Calculated properties

bare, unpassivated (001) surface of the monoclinic polymorph of HfO₂, surface O atom (bonded to 2 Hf, and to Si of the adsorbate; 0.1 Å above the adsorbate-free surface's top heavy atom) beside reacted SiF4 (split into F3Si (on Hf and O) and F (on Hf)), adsorption density 0.95 nm⁻² by r2SCAN on r2SCAN+rVV10 geometries (remark: the surface is metastable, as it has a lower form; other products may be lower) -> initial-state Bader charge of O (no core hole) -1.52 e, QTAIM charge of O in the presence of the core hole, including the hole's charge -0.87 e
reaction MoH2Cp2* → MoH2(cyclo[CCHCHCHCH])(Cp)* + H* on Mo(110) precovered with 11.4 O per nm², simulation cell of 1.75 nm² in the surface plane by harmonic transition-state theory on r2SCAN+rVV10//rev-vdW-DF2 (remark: the same calculation in rev-vdW-DF2 missed its lab check on clean surfaces' barriers; an adsorbate's ring lies on the surface, and has nearly left its metal; the layer has a lower arrangement that the search missed; the barrier may be far too high, as the path may not begin at the reactant's lowest pose; may be too fast, as any rise to the separated fragments isn't counted) -> log₁₀ of the forward rate constant k_f (s⁻¹) at 200 °C 3.8, log₁₀ of the forward rate constant k_f (s⁻¹) at 300 °C 5.5, log₁₀ of the forward rate constant k_f (s⁻¹) at 400 °C 6.6
α-cristobalite SiO₂(101) with 4.9 Q³ silanols/nm², adsorbed product of the step O-SbBr2* + H2O → O-SbBr(OH)* + HBr (earlier: SbBr3 binds at O-H and loses Br as HBr), adsorption density 0.61 nm⁻² by r2SCAN on r2SCAN+rVV10 geometries (remark: the product may have lower forms) -> vacuum level (VL) shift due to the adsorbate, referenced to the adsorbate-free surface -0.30 eV
(Ba, Zr) co-substituted perovskite SrTiO₃ (6 Ba on Sr sites and 6 Zr on Ti sites per 8 formula units), single stress-free SQS cell, Cm by r2SCAN+rVV10 (remark: not checked against measurements) -> O character of the VBM 0.99, fraction of Ti character at the bottom of the conduction band 0.62, fraction of Zr character at the bottom of the conduction band 0.29, fraction of O character at the bottom of the conduction band 0.06
amorphous Ga₂O₃, O atom (bonded to 2 Ga; to 3 Ga without the defect; 3.12 Å from the defect) at an O vacancy holding one H (charge +1; as H on metal; the missing O was bonded to 3 Ga; nearest metals Ga at 1.9 Å, Ga at 2.2 Å, Ga at 2.2 Å, Ga at 3.2 Å and Ga at 3.4 Å) by r²SCAN (remark: not checked against measurements; a learned potential made the glass; without the cell's charged background, about 0.2 eV higher per unit of positive charge; with the core hole its sign may differ) -> O 1s BE shift (initial state only) vs. mean O BE of the defect-free film -1.08 eV, O 1s BE shift (initial state only, same atom, defective minus pristine) -0.53 eV
thermal ALD of Ni2Si on Ni-terminated δ-Ni2Si(100) (axes b < a < c) from Ni(Me-amd)2, then SiH2I2, doses: 10 Pa for 2 s then 100 Pa for 10 s, with 5 s purges, Me-amd: N,N'-dimethylacetamidinate by a mean-field microkinetic model on optB88-vdW//rev-vdW-DF2 (worse than guessing on published processes) (remark: this model missed its lab check; growth from the precursor alone may be false; the precursor already loosens a ligand as it lands; the model has no sink for the precursor's carbon, so any that stays limits growth; some by-products' volatility is assumed; saturation is unsure, as dense layers rebuild the surface; unlimited, CVD-like growth from an endless supply of gas, off the film's composition) -> net growth per cycle (GPC) of Ni at 100 °C 500 atoms/nm², net growth per cycle (GPC) of Si at 100 °C 1000 atoms/nm²
the gas-phase protolysis Sc(Me-amd)3 + H2O2 → Sc(Me-amd)2(OOH) + HMe-amd, HMe-amd: N,N'-dimethylacetamidine, Me-amd: N,N'-dimethylacetamidinate by transition-state theory with Eckart tunneling on ωB97M-V//ωB97X-D3(BJ) (remark: this method missed its lab check on rates; overstated, as the saddle lies below the reactants) -> common logarithm of the high-pressure limiting rate coefficient in cm³ molecule⁻¹ s⁻¹ at 100 °C -9.5, common logarithm of the high-pressure limiting rate coefficient in cm³ molecule⁻¹ s⁻¹ at 200 °C -10.2, common logarithm of the high-pressure limiting rate coefficient in cm³ molecule⁻¹ s⁻¹ at 300 °C -11.1, common logarithm of the high-pressure limiting rate coefficient in cm³ molecule⁻¹ s⁻¹ at 400 °C -11.7
lone rhodium adatom on monolayer MoSe₂ by r2SCAN+rVV10 (remark: this method missed its lab check on barriers) -> minimum activation energy for surface diffusion by hopping 0.849 eV